Calculated properties

* Si2C [C2221], (010) surface, 11.0 Å film: BLYP (remark: doubtful: the cells may differ in a second way, such as a distortion that only some of them made, so their differences needn't come from the stated change) electron work function 4.46 eV
* ordered AlSe0.5S0.5, two-dimensional crystal: HSE06@PBE (remark: doubtful) IP 6.60 eV
* ordered Ti0.5Zr0.5N [#166], neutral titanium-on-zirconium antisite, pure-element reservoirs, 28-atom supercell: MS2 (remark: doubtful: it includes the strain energy of another functional's geometry) formation energy E_f 0.24 eV
* pyrite-type NiS2 [Pa-3], (110) surface, 5.9 Å film: PET-OMat-S (machine-learned potential) surface energy γ 0.52 J/m2
* GeBi2Te4, arsenic substituting for tellurium (next to 3 Bi) in a sheet, substituted fraction x = 1/16: PET-OMat-S (machine-learned potential) substitutional energy 0.50 eV
* ordered InSe0.5S0.5 [#156]: DFT (LDA) calculated bandgap energy 0.42 eV
* Hf3SnO8 [#71]: DFT (r2SCAN) m_e* 0.54 m_e
* ordered Ge0.7Sn0.2Si0.1 [#44]: DFT (PBE) formation enthalpy 0.06 eV atom⁻¹
* (010)-oriented ordered Ge0.5Si0.5O2 surface [#18], 9.4 Å thick layer: DFT (PBE) average nearest-neighbor distance ⟨d_NN⟩ 1.735 Å, geometric slab thickness excluding atomic radii 8.943 Å, shortest interatomic distance 1.633 Å
* Bi2Sb4Se2Te7 [#12], two-dimensional crystal, 1 ML: PBE+D3(BJ) average nearest-neighbor distance ⟨d_NN⟩ 3.001 Å, thickness d from the bottommost to the topmost atom 7.471 Å, unit-cell parameter a 4.223 Å, b-axis length 22.00 Å
* InGaAlN3 [P3m1], neutral Al-on-Ga antisite (site 1 of 2), 36-atom cell: DFT (PBEsol) mean outward relaxation of the nearest neighbours around the defect -0.048 Å, maximum host-atom displacement Δr_max 0.049 Å
* (11-20)-oriented SnInAgCu surface [#156], 4.3 Å thick layer: DFT (PBEsol) surface energy γ 0.82 J/m2
* InAl2Sb3 [Imm2], (100) surface, 6.7 Å film: DFT (r2SCAN) electron affinity (EA) 4.66 eV
* (001)-oriented WAg4O4 surface [#139], 9.7 Å thick layer: DFT (r2SCAN) calculated min. direct gap 1.685 eV
* (11-20)-oriented ScLa3Ge3 surface [#187], 11.7 Å thick layer: PET-OMAD-S (machine-learned potential) surface energy γ 0.84 J/m2
* CuLiCl2 [#156]: PET-OMAD-S (machine-learned potential) (remark: without LO-TO splitting) highest phonon wavenumber at q = 0 (without LO–TO splitting) 355 1/cm
* (11-20)-oriented ordered Si0.5Sn0.5 surface [#156], H-capped slab of thickness 6.4 Å: DFT (r2SCAN) (remark: doubtful: it includes the strain energy of another functional's geometry) surface energy referenced to the bulk and molecular H2 0.297 J/m2
* (11-20)-oriented BiTlS2 surface [#166], 6.1 Å thick layer: rSCAN (remark: doubtful: it includes the strain energy of another functional's geometry) surface energy γ 0.57 J/m2
* (10-10)-oriented PtNa2 surface [#194], 12.7 Å thick layer: DFT (PBEsol) average nearest-neighbor distance ⟨d_NN⟩ 2.765 Å, geometric slab thickness excluding atomic radii 14.76 Å, shortest interatomic distance 2.681 Å
* Nb2WCN2 [Amm2], (010) surface, 8.8 Å film: DFT (PBEsol) electron work function 4.25 eV
* NbWS2Se2 [P-6m2], neutral Se vacancy, 24-atom cell, from the pure elements: MACE-MPA-0 (machine-learned potential) (remark: doubtful: it includes the strain energy of another functional's geometry) formation energy E_f 2.14 eV
* (010)-oriented SnSi2Ge3 surface [#44], H-capped slab of thickness 12.1 Å: DFT (LDA) electron affinity (EA) 3.39 eV
* VS2 [P-3m1], sheet, 1 layer: DFT (LDA) cleavage energy E_cl 0.35 J/m2
* Pt3PdSi4 [Pm], As substituting for Si (site 1 of 4), 6.25% As: DFT (PBE) density of states within about 0.4 eV of the Fermi energy 0.288 states/eV per atom